MACE-MPA-0 (machine-learned potential) gives TlCrVI6 (space group P312) a bulk modulus K of 14 GPa.
SevenNet-l3i5+D3(BJ) (machine-learned potential) gives Sn3GeSe4S4 (space group P1) a bulk modulus K of 15 GPa.
PBEsol predicts that Hf5NbRh4 (space group P4/mmm) has a bulk modulus K of 179 GPa.
MACE-MPA-0 (machine-learned potential) predicts that BaCuSbSe3 (space group P21/m) has a bulk modulus K of 32 GPa.
PBEsol gives Ca3SiN3 (space group R-3) a bulk modulus K of 90 GPa.
r²SCAN predicts that CuAgBiO3 (space group Pc) has a bulk modulus K of 78 GPa.
PET-OMat-S (machine-learned potential) gives Sc4Pd2NiZn (space group R-3m) a bulk modulus K of 97 GPa.
PET-OMat-S+D3(BJ) (machine-learned potential) gives Ag2TeI6 (space group R-3) a bulk modulus K of 18 GPa.
PET-MAD-S 1.6 (machine-learned potential) predicts that Hf2TiN2 (space group C2/m) has a bulk modulus K of 193 GPa.
PBEsol gives Ti7Ni6 (space group R-3m) a bulk modulus K of 169 GPa.
MACE-MPA-0+D3(BJ) (machine-learned potential) gives K2PtI3Br (space group Amm2) a bulk modulus K of 12 GPa.
SevenNet-0 (machine-learned potential) gives Si6CSn4Ge (space group P1) a bulk modulus K of 66 GPa.
PET-OMat-S (machine-learned potential) predicts that LaY2Ag6Al6 (space group Fmmm) has a bulk modulus K of 80 GPa.
PBEsol gives Ag3Cu4 (space group I4/mmm) a bulk modulus K of 140 GPa.
MACE-MPA-0 (machine-learned potential) gives Zr8Cu2FeNi (space group P422) a bulk modulus K of 108 GPa.
PBEsol gives V2In (space group I4/mmm) a bulk modulus K of 147 GPa.
HSE06 gives Cs3Ag3As2 (space group R-3m) a bulk modulus K of 19 GPa.
PBEsol predicts that ZrNiCu4 (space group F-43m) has a bulk modulus K of 170 GPa.
PET-OMat-S (machine-learned potential) gives Ni4Bi2Sb2As3P (space group P1) a bulk modulus K of 95 GPa.
r²SCAN gives Na2Pb2S3 (space group C2/m) a bulk modulus K of 25 GPa.
r²SCAN gives CoPt2Ni3 (space group P3m1) a bulk modulus K of 218 GPa.
PBEsol gives Ti2RhN (space group R-3m) a bulk modulus K of 229 GPa.
PBEsol gives Ca2PoTe (space group P4/mmm) a bulk modulus K of 38 GPa.
PET-OMat-S (machine-learned potential) gives Ca6SeS5 (space group C2/m) a bulk modulus K of 52 GPa.
MACE-MPA-0 (machine-learned potential) gives Mg7In2 (space group P-31m) a bulk modulus K of 37 GPa.
EAM (force field) gives Ti3Fe (space group Pm-3n) a bulk modulus K of 124 GPa.
rVV10 gives PtTeSeS3 (space group P-1) a bulk modulus K of 38 GPa.
PBEsol gives La2Ir2Cu (space group Immm) a bulk modulus K of 119 GPa.
r²SCAN predicts that InAlSe3 (space group Cc) has a bulk modulus K of 30 GPa.
rVV10 predicts that TiPtS3Te (space group Cm) has a bulk modulus K of 41 GPa.
PBEsol predicts that Ti4SnC2P (space group P-6m2) has a bulk modulus K of 169 GPa.
PBEsol gives Au8Ga2Sb (space group C2/m) a bulk modulus K of 112 GPa.